Crystal  Space group  System  Functional  Result
ordered Ga0.25In0.5Al0.25N  P4/mmm  cell parameters taken from ScIn2AlN4  HSE06 hybrid DFT  density of states N(E) averaged over approximately EF ± 0.2 eV 0.026 states/eV per atom
Ba2FePtO6  Fm-3m  biaxial ε∥ = +1.6%, (110) plane  MACE-MPA-0 (machine-learned potential)  V/N 13.7 Å³ per atom
Cu6TiWSe8  F-43m  -  DFT (PBEsol)  CBM effective mass 0.82 m_e
ordered Fe3Sn0.5Ge0.5  P4/mmm  -  r2SCAN meta-GGA  formation energy from the elements 0.01 eV/atom